With DFT-PBEsol, we obtain for the neutral V_Ga defect (site 1 of 3) in ordered CuGa0.75Al0.25O2 (space group P2/m, monoclinic) (32-atom cell, from the pure elements) a ΔE_f of 6.72 eV.
Calculations on a neutral Ga vacancy (site 3 of 3) in InGa3Al4Se8 (space group P3m1) (48-atom cell, from the pure elements) with r2SCAN+D3(BJ) yield a ΔE_f of 2.05 eV.
With vdW-DF2, we obtain for the neutral V_Ir defect (5-fold site) in PtIr3Zr2Si4 (space group P-4m2, tetragonal) (40-atom cell, from the pure elements) (remark: doubtful: it includes the strain energy of another functional's geometry) a ΔE_f of 0.88 eV.
With vdW-DF3-opt2, we obtain for the neutral V_Pd defect (next to 2 In, 8 Pd and 2 W) in InPd6W (space group P4/mmm, tetragonal) (32-atom cell, from the pure elements) (remark: doubtful: it includes the strain energy of another functional's geometry) a ΔE_f of 1.91 eV.
Calculations on the neutral Al_Co defect in AlCo2Ge (space group P4/mmm, tetragonal) (32-atom cell, from the pure elements) with SevenNet-0 (machine-learned potential) (remark: doubtful: it relaxed to a cell whose proportions differ from the given one's by over 8%) yield a ΔE_f of 1.77 eV.
Calculations on a neutral S vacancy (site 1 of 7) in ZrSn3S7Se (space group P1) (24-atom cell, from the pure elements) with MACE-MPA-0+D3(BJ) (machine-learned potential) yield a ΔE_f of 1.74 eV.
Calculations on the neutral V_Ti defect in AlPtCoTi (space group R3m, rhombohedral) (32-atom cell, from the pure elements) with SevenNet-l3i5 (machine-learned potential) yield a ΔE_f of 2.11 eV.
With PET-OMAD-S (machine-learned potential), we obtain for a neutral Sb-on-P antisite (site 2 of 3) in In7P3As3Sb (space group Imm2) (28-atom cell, from the pure elements) a ΔE_f of 0.42 eV.